AlLiO2 (space group I4_1/amd, No. 141) | DFT-PBEsol (remark: without LO-TO splitting) | highest optical phonon frequency at Γ: 638 cm-1
CsYSe2 (space group P-3m1) | BLYP | heat of formation: -1.94 eV/atom
C3NbTa2V3 (space group P3m1, No. 156) | PET-OMat-S (machine-learned potential) | G_H: 87.01 GPa | VRH Young's modulus: 230.0 GPa | c11: 391.2 GPa | c12: 122.8 GPa | c13: 130.8 GPa | c33: 385.4 GPa
BaFe2N6Sr (space group Fm-3m, No. 225) | DFT-r2SCAN | magnetic moment: 1.19 μ_B/atom
C3Ta3Ti2W (space group P3m1, No. 156) | DFT-PBEsol | heat of formation: -0.60 eV/atom
InAl5AsSb5 (space group P3m1), +3% biaxial strain in the (11-20) plane, other dimensions held | DFT (LDA) | elastic strain energy: 20.43 meV atom⁻¹ | half-trace of the in-plane stress tensor (compression negative): 3.631 GPa
AsGa3Sb2 (space group Imm2, No. 44) | DFT-HSE06 | computed band-gap energy: 0.76 eV
Al5As2Sb3 (space group Cm, No. 8) | DFT-HSE06 | lowest ω_opt(Γ) (< 0 if imaginary): 64.17 cm-1